Calculated properties

crystal	space group	case	method	remark	ΔE_sub [eV]
LaO₇Ti₃	P2₁/m	S on the O site (S_O) (site 5 of 7), 1 out of 28	DFT (PBEsol)	-	3.73
Ba₂Cu₃O₅	C2/m	Cr on the Cu site (Cr_Cu) (4-fold site), 1 out of 15	DFT (PBEsol)	-	-1.90
Ga₅SnTi₄	P4/m	Ge on the Ga site (Ge_Ga) (next to 5 Ga, 1 Sn and 6 Ti), 1 out of 15	hybrid DFT (HSE06)	doubtful: it includes the strain energy of another functional's geometry	0.19
Hf2ZrS4Se2	P1	Sc substituting for Zr, 1 in 4	r2SCAN+D3(BJ)-ATM	-	0.38